{"formula": "Mg2Ga2Al", "sg": "I4/mmm, tetragonal", "xc": "r²SCAN, for the best-conducting or the mean polarisation", "energy of the lowest plasmon for the best-conducting or the mean polarisation [eV]": 13.51}
{"formula": "Sr2Pt", "sg": "R-3m, rhombohedral", "case": "wavelength: 633, thickness: 10", "xc": "PBEsol, from the optical spectrum", "plasma energy of the free electrons [eV]": 2.62}
{"formula": "Tl4TiO4", "sg": "I4_1/a, tetragonal", "xc": "r2SCAN", "density [g/cm³]": 6.85, "energy above competing phases [meV/atom]": 46, "cohesive energy [eV/atom]": 4.27}
{"formula": "CaCdSn2O6", "sg": "R3, rhombohedral", "xc": "a calculation of effective masses (r²SCAN on HSE06's structure, without spin-orbit coupling)", "hole mass in the lightest direction [mₑ]": 5.46, "hole mass in the heaviest direction [mₑ]": 6.78, "holes' distance to the next band at their edge [eV]": 0.35, "least vertical distance from the electrons' band to the next, near its edge, in r2SCAN [eV]": 4.25, "holes' least distance to the next band, among the states near their edge [eV]": 0.03}
{"formula": "LaAcC4", "sg": "C2/m, monoclinic", "xc": "PBEsol, fully quasi-harmonic", "mean linear thermal expansion at 300 K in the full quasi-harmonic approximation by PBEsol [10⁻⁶/K]": 10.2}
{"formula": "LiBaHfO2N", "sg": "Cmcm, orthorhombic", "xc": "r²SCAN+rVV10", "density [g/cm³]": 7.62, "energy above competing phases [meV/atom]": 110, "cohesive energy [eV/atom]": 6.01}
{"formula": "Li4WO5", "sg": "Cm", "xc": "r²SCAN+U", "volume [Å³/atom]": 8.7}
{"formula": "ZrTiGa", "sg": "P63/mmc", "xc": "r2SCAN", "density [g/cm³]": 6.44, "cohesive energy [eV/atom]": 4.87, "states at Fermi level [per eV per atom]": 0.91}